According to DFT-PBEsol, F incorporated on the O sublattice neighboring an O vacancy defect in m-hafnium(IV) oxide (in the energetically most favorable arrangement on its migration route) (remark: the pair may not be bound; a rival form or path lies close; not checked against measurements) has a lowest eigenvalue of the elastic dipole tensor in charge state +3, with the Fermi level at the VBM (positive for lattice expansion) of -8.8 eV, an intermediate principal value of the force dipole tensor (elastic dipole, positive for dilation of the crystal) in the +3 charge state, E$_{F}$ at the valence band top of 1.7 eV and a largest principal value of the elastic dipole tensor in charge state +3 with the Fermi level at the VBM (positive for lattice expansion) of 8.8 eV. According to DFT-r2SCAN, interstitial Mn in wurtzite ZnO (P63mc) (in the lowest form on its migration path) (remark: a rival form or path lies close; the supercell may bias an open shell's anisotropy; not checked against measurements) has a lowest eigenvalue of the elastic dipole tensor in charge state +2, with the Fermi level at the VBM (positive for lattice expansion) of 15.2 eV, an intermediate principal value of the force dipole tensor (elastic dipole, positive for dilation of the crystal) in the +2 charge state, E$_{F}$ at the valence band top of 17.4 eV and a largest principal value of the elastic dipole tensor in charge state +2 with the Fermi level at the VBM (positive for lattice expansion) of 19.0 eV. At the HSEsol level, Ta on Ga's site in wurtzite GaN (P63mc) (in its lowest form at each charge) (remark: not checked against measurements) shows a lowest eigenvalue of the elastic dipole tensor in charge state +2, with the Fermi level at the VBM (positive for lattice expansion) of 2.4 eV, an intermediate principal value of the force dipole tensor (elastic dipole, positive for dilation of the crystal) in the +2 charge state, E$_{F}$ at the valence band top of 11.6 eV and a largest principal value of the elastic dipole tensor in charge state +2 with the Fermi level at the VBM (positive for lattice expansion) of 11.6 eV. At the DD-r2SCAN level, Au on Al's site in alpha-Al2O3 (R-3c) (in its lowest form at each charge) (remark: the supercell may bias an open shell's anisotropy; not checked against measurements) shows a lowest eigenvalue of the elastic dipole tensor in charge state 0 (positive for lattice expansion) of 16.7 eV, an intermediate principal elastic dipole component, charge 0 (sign convention: positive = expansive) of 19.4 eV and an elastic dipole tensor, max. principal value (q = 0, > 0 for expansion) of 19.4 eV. At the DFT-PBEsol level, O at an interstitial site in beta-trisilicon tetranitride (in the energetically most favorable arrangement on its migration route) (remark: not checked against measurements) shows a lowest eigenvalue of the elastic dipole tensor in charge state 0 (positive for lattice expansion) of -1.2 eV, an intermediate principal elastic dipole component, charge 0 (sign convention: positive = expansive) of 5.6 eV and an elastic dipole tensor, max. principal value (q = 0, > 0 for expansion) of 7.3 eV. According to DD-r2SCAN, Li incorporated on the Ga sublattice neighboring H at an interstitial site in β-gallium sesquioxide (C2/m) (energetically preferred configuration in each charge state) (remark: the supercell may bias an open shell's anisotropy; not checked against measurements) has a lowest eigenvalue of the elastic dipole tensor in charge state +1, with the Fermi level at the VBM (positive for lattice expansion) of -1.3 eV, an intermediate principal value of the force dipole tensor (elastic dipole, positive for dilation of the crystal) in the +1 charge state, E$_{F}$ at the valence band top of 3.3 eV and a largest principal value of the elastic dipole tensor in charge state +1 with the Fermi level at the VBM (positive for lattice expansion) of 10.4 eV. According to DD-r2SCAN, an As-on-B antisite neighboring H at an interstitial site in zinc-blende boron monoarsenide (energetically preferred configuration in each charge state) (remark: not checked against measurements) has a lowest eigenvalue of the elastic dipole tensor in charge state +1, with the Fermi level at the VBM (positive for lattice expansion) of 17.1 eV, an intermediate principal value of the force dipole tensor (elastic dipole, positive for dilation of the crystal) in the +1 charge state, E$_{F}$ at the valence band top of 17.1 eV and a largest principal value of the elastic dipole tensor in charge state +1 with the Fermi level at the VBM (positive for lattice expansion) of 21.9 eV. According to DFT-r2SCAN, a vacancy of O in α-quartz SiO2 (P3221) (in its lowest form at each charge) (remark: not checked against measurements) has a lowest eigenvalue of the elastic dipole tensor in charge state +2, with the Fermi level at the VBM (positive for lattice expansion) of -4.3 eV, an intermediate principal value of the force dipole tensor (elastic dipole, positive for dilation of the crystal) in the +2 charge state, E$_{F}$ at the valence band top of -0.9 eV and a largest principal value of the elastic dipole tensor in charge state +2 with the Fermi level at the VBM (positive for lattice expansion) of 3.2 eV. At the DFT-r2SCAN level, Ca at an interstitial site in monoclinic HfZrO$_{4}$ (hafnium zirconate) (Pc) (ordered phase of the alloy, lowest-energy point on the hopping path) (remark: depends on the cell's size; a rival form or path lies close; not checked against measurements) shows a lowest eigenvalue of the elastic dipole tensor in charge state +2, with the Fermi level at the VBM (positive for lattice expansion) of 23.5 eV, an intermediate principal value of the force dipole tensor (elastic dipole, positive for dilation of the crystal) in the +2 charge state, E$_{F}$ at the valence band top of 27.0 eV and a largest principal value of the elastic dipole tensor in charge state +2 with the Fermi level at the VBM (positive for lattice expansion) of 30.4 eV. At the DFT-HSE06 level, B on C's site next to O on C's site in 3C-SiC (F-43m) (in its lowest form at each charge) (remark: not checked against measurements) shows a lowest eigenvalue of the elastic dipole tensor in charge state +1, with the Fermi level at the VBM (positive for lattice expansion) of 3.1 eV, an intermediate principal value of the force dipole tensor (elastic dipole, positive for dilation of the crystal) in the +1 charge state, E$_{F}$ at the valence band top of 3.9 eV and a largest principal value of the elastic dipole tensor in charge state +1 with the Fermi level at the VBM (positive for lattice expansion) of 9.1 eV. At the DD-r2SCAN level, Zr incorporated on the Al sublattice neighboring H at an interstitial site in 2H-aluminium nitride (energetically preferred configuration in each charge state) (remark: the pair may not be bound; not checked against measurements) shows a lowest eigenvalue of the elastic dipole tensor in charge state +2, with the Fermi level at the VBM (positive for lattice expansion) of 9.9 eV, an intermediate principal value of the force dipole tensor (elastic dipole, positive for dilation of the crystal) in the +2 charge state, E$_{F}$ at the valence band top of 10.1 eV and a largest principal value of the elastic dipole tensor in charge state +2 with the Fermi level at the VBM (positive for lattice expansion) of 22.2 eV. According to DFT-r2SCAN, F at an interstitial site in cubic scandium sesquioxide (in the energetically most favorable arrangement on its migration route) (remark: not checked against measurements) has a lowest eigenvalue of the elastic dipole tensor in charge state -1, with the Fermi level at the VBM (positive for lattice expansion) of 4.9 eV, an intermediate principal value of the force dipole tensor (elastic dipole, positive for dilation of the crystal) in the -1 charge state, E$_{F}$ at the valence band top of 8.8 eV and a largest principal value of the elastic dipole tensor in charge state -1 with the Fermi level at the VBM (positive for lattice expansion) of 8.8 eV. At the DFT-PBEsol level, interstitial Mn in Si2N2O (Cmc21) (in the lowest form on its migration path) (remark: the supercell may bias an open shell's anisotropy; not checked against measurements) shows a lowest eigenvalue of the elastic dipole tensor in charge state +2, with the Fermi level at the VBM (positive for lattice expansion) of -11.5 eV, an intermediate principal value of the force dipole tensor (elastic dipole, positive for dilation of the crystal) in the +2 charge state, E$_{F}$ at the valence band top of -9.8 eV and a largest principal value of the elastic dipole tensor in charge state +2 with the Fermi level at the VBM (positive for lattice expansion) of -8.0 eV. At the DFT-r2SCAN level, vanadium incorporated on the In sublattice in bixbyite diindium trioxide (energetically preferred configuration in each charge state) (remark: not checked against measurements) shows a lowest eigenvalue of the elastic dipole tensor in charge state +2, with the Fermi level at the VBM (positive for lattice expansion) of -7.5 eV, an intermediate principal value of the force dipole tensor (elastic dipole, positive for dilation of the crystal) in the +2 charge state, E$_{F}$ at the valence band top of -7.4 eV and a largest principal value of the elastic dipole tensor in charge state +2 with the Fermi level at the VBM (positive for lattice expansion) of -3.9 eV. According to DFT-r2SCAN, H at an interstitial site in bcc wolfram (in the energetically most favorable arrangement on its migration route) (remark: the same calculation in PBEsol missed its lab check) has a minimum principal component of the elastic dipole tensor (positive = expansive) of 5.2 eV, an intermediate eigenvalue of the elastic dipole tensor (positive for lattice expansion) of 5.4 eV and a largest eigenvalue of the defect force-dipole tensor (positive when the defect expands the lattice) of 5.4 eV. According to DFT-r2SCAN, a divacancy (V2) in diamond cubic elemental silicon (energetically preferred configuration in each charge state) (remark: the spin is unsure) has a lowest eigenvalue of the elastic dipole tensor in charge state 0 (positive for lattice expansion) of -38.4 eV, an intermediate principal elastic dipole component, charge 0 (sign convention: positive = expansive) of -6.2 eV and an elastic dipole tensor, max. principal value (q = 0, > 0 for expansion) of -3.6 eV. At the HSEsol level, Al on Zn's site next to Li on Zn's site in InGaZnO4 (P2/m) (with its cations ordered, in its lowest form at each charge) (remark: not checked against measurements) shows a lowest eigenvalue of the elastic dipole tensor in charge state 0 (positive for lattice expansion) of -10.1 eV, an intermediate principal elastic dipole component, charge 0 (sign convention: positive = expansive) of -8.6 eV and an elastic dipole tensor, max. principal value (q = 0, > 0 for expansion) of -7.6 eV. According to DFT-r2SCAN, a Si-vacancy complex in hcp titanium (in the energetically most favorable arrangement on its migration route) (remark: a rival form or path lies close; the same calculation in PBEsol missed its lab check) has a minimum principal component of the elastic dipole tensor (positive = expansive) of -12.3 eV, an intermediate eigenvalue of the elastic dipole tensor (positive for lattice expansion) of -9.9 eV and a largest eigenvalue of the defect force-dipole tensor (positive when the defect expands the lattice) of -6.8 eV. At the DFT-r2SCAN level, C at an interstitial site in theta-tantalum(III) nitride (P$\bar{6}$m2) (in the energetically most favorable arrangement on its migration route) (remark: a rival form or path lies close; not checked against measurements) shows a minimum principal component of the elastic dipole tensor (positive = expansive) of 23.6 eV, an intermediate eigenvalue of the elastic dipole tensor (positive for lattice expansion) of 23.6 eV and a largest eigenvalue of the defect force-dipole tensor (positive when the defect expands the lattice) of 39.2 eV. At the DD-r2SCAN level, a vacancy of Si in zinc-blende SiGe (F-43m) (an ordered alloy, in its lowest form at each charge) (remark: the spin is unsure; not checked against measurements) shows a lowest eigenvalue of the elastic dipole tensor in charge state 0 (positive for lattice expansion) of -14.2 eV, an intermediate principal elastic dipole component, charge 0 (sign convention: positive = expansive) of -14.2 eV and an elastic dipole tensor, max. principal value (q = 0, > 0 for expansion) of 2.2 eV. According to DFT-HSE06, Cl on S's site next to a vacancy of S in zinc-blende ZnS (F-43m) (in the lowest form on its migration path) (remark: a rival form or path lies close; not checked against measurements) has a lowest eigenvalue of the elastic dipole tensor in charge state +1, with the Fermi level at the VBM (positive for lattice expansion) of -6.8 eV, an intermediate principal value of the force dipole tensor (elastic dipole, positive for dilation of the crystal) in the +1 charge state, E$_{F}$ at the valence band top of -2.4 eV and a largest principal value of the elastic dipole tensor in charge state +1 with the Fermi level at the VBM (positive for lattice expansion) of 0.5 eV. According to DFT-r2SCAN, H at an interstitial site neighboring a native O interstitial in hexagonal lanthanum sesquioxide (energetically preferred configuration in each charge state) (remark: the same atoms are lower as another defect; the pair may not be bound; the supercell may bias an open shell's anisotropy; not checked against measurements) has a lowest eigenvalue of the elastic dipole tensor in charge state +2, with the Fermi level at the VBM (positive for lattice expansion) of 13.2 eV, an intermediate principal value of the force dipole tensor (elastic dipole, positive for dilation of the crystal) in the +2 charge state, E$_{F}$ at the valence band top of 16.4 eV and a largest principal value of the elastic dipole tensor in charge state +2 with the Fermi level at the VBM (positive for lattice expansion) of 19.1 eV.